Simulation summary

With r2SCAN, we obtain for Rb<sub>2</sub>Cd<sub>2</sub>Si<sub>2</sub>O<sub>7</sub> (P-31m, #162) a nearest neighbours (Si–O) of 1.63 Å, a nearest neighbours (Cd–O) of 2.35 Å and a nearest neighbours (Rb–O) of 2.87 Å.

Calculations on Y<sub>4</sub>MgS<sub>5</sub> (I4/m, #87) with r2SCAN yield a nearest neighbours (Mg–S) of 2.60 Å and a nearest neighbours (Y–S) of 2.73 Å.

Calculations on Y<sub>2</sub>CoNi<sub>3</sub>Ga<sub>4</sub> (P-4m2, #115) with r2SCAN yield a nearest neighbours (Ni–Ga) of 2.34 Å, a nearest neighbours (Co–Ga) of 2.37 Å and a nearest neighbours (Y–Co) of 3.08 Å.

Calculations on BaTa<sub>2</sub>As<sub>2</sub> (I4/mmm, #139) with r2SCAN yield a nearest neighbours (Ta–As) of 2.66 Å and a nearest neighbours (Ba–As) of 3.40 Å.

Calculations on PdRh<sub>5</sub>Te<sub>8</sub> (F-43m, #216) with r2SCAN yield a nearest neighbours (Rh–Te) of 2.54 Å and a nearest neighbours (Pd–Te) of 2.60 Å.

Calculations on Mg<sub>2</sub>PdSi (P6<sub>3</sub>/mmc, #194) with r2SCAN yield a nearest neighbours (Pd–Si) of 2.47 Å and a nearest neighbours (Mg–Mg) of 2.82 Å.

Calculations on Sc2Rh2Au (P4/mbm) with r2SCAN yield a nearest neighbours (Sc–Rh) of 2.62 Å and a nearest neighbours (Rh–Au) of 2.79 Å.

Calculations on GaPaS<sub>4</sub> (I4<sub>1</sub>/amd, #141) with r2SCAN yield a nearest neighbours (Ga–S) of 2.25 Å and a nearest neighbours (Pa–S) of 2.72 Å.

With r2SCAN, we obtain for β-Au<sub>2</sub>Al a nearest neighbours (Au–Al) of 2.65 Å.

Calculations on Pb<sub>5</sub>AuCl<sub>12</sub> (C2/m, #12) with r²SCAN+rVV10 yield a nearest neighbours (Au–Cl) of 2.45 Å and a nearest neighbours (Pb–Cl) of 2.75 Å.

With r2SCAN, we obtain for Hf2Ni2Sn (Cmmm) a nearest neighbours (Ni–Ni) of 2.45 Å, a nearest neighbours (Ni–Sn) of 2.56 Å and a nearest neighbours (Hf–Ni) of 2.66 Å.

With r²SCAN+rVV10, we obtain for BaSnAs<sub>2</sub> (I4/mcm, #140) a nearest neighbours (Sn–As) of 2.67 Å and a nearest neighbours (Ba–As) of 3.43 Å.

With r2SCAN, we obtain for Pd<sub>6</sub>In<sub>5</sub>Ga (Cmmm, #65) a nearest neighbours (Pd–Ga) of 2.64 Å and a nearest neighbours (Pd–In) of 2.71 Å.

Calculations on Sr<sub>6</sub>Cu<sub>2</sub>N (P2<sub>1</sub>/c, #14) with r2SCAN yield a nearest neighbours (Sr–N) of 2.59 Å and a nearest neighbours (Sr–Cu) of 3.14 Å.

Calculations on TiNb<sub>2</sub>Al (P4/mmm, #123) with r2SCAN yield a nearest neighbours (Nb–Nb) of 2.77 Å and a nearest neighbours (Ti–Al) of 2.77 Å.

Calculations on YNi<sub>4</sub>Au<sub>3</sub>O<sub>12</sub> (Im-3, #204) with r²SCAN+U yield a nearest neighbours (Ni–O) of 1.96 Å, a nearest neighbours (Au–O) of 2.00 Å and a nearest neighbours (Y–O) of 2.53 Å.

With r2SCAN, we obtain for Nb<sub>8</sub>In (I4/mmm, #139) a nearest neighbours (Nb–Nb) of 2.79 Å and a nearest neighbours (Nb–In) of 2.93 Å.

Calculations on La<sub>2</sub>Pt<sub>4</sub>Sn<sub>3</sub>Bi (P-4m2, #115) with r2SCAN yield a nearest neighbours (Pt–Sn) of 2.60 Å, a nearest neighbours (Pt–Bi) of 2.74 Å and a nearest neighbours (La–Pt) of 3.42 Å.

With r2SCAN, we obtain for LaPt<sub>4</sub>Zn (Cmmm, #65) a nearest neighbours (Pt–Zn) of 2.63 Å and a nearest neighbours (La–Pt) of 2.99 Å.

Calculations on Na<sub>5</sub>GdMo<sub>4</sub>O<sub>16</sub> (I4<sub>1</sub>/a, #88) with r2SCAN yield a nearest neighbours (Mo–O) of 1.74 Å, a nearest neighbours (Na–O) of 2.29 Å and a nearest neighbours (Gd–O) of 2.39 Å.

With r2SCAN, we obtain for NiRh<sub>6</sub>Cu (C2/m, #12) a nearest neighbours (Ni–Rh) of 2.62 Å, a nearest neighbours (Rh–Rh) of 2.63 Å and a nearest neighbours (Rh–Cu) of 2.65 Å.

Calculations on Zr2ZnIn (P4/mmm) with r2SCAN yield a nearest neighbours (Zr–Zn) of 2.90 Å and a nearest neighbours (In–In) of 3.10 Å.

With r²SCAN+rVV10, we obtain for KCaI<sub>3</sub> (Cmcm, #63) a nearest neighbours (Ca–I) of 3.09 Å and a nearest neighbours (K–I) of 3.48 Å.

Calculations on CaPd<sub>4</sub>Ag (F-43m, #216) with r2SCAN yield a nearest neighbours (Pd–Pd) of 2.65 Å, a nearest neighbours (Ca–Pd) of 3.11 Å and a nearest neighbours (Pd–Ag) of 3.11 Å.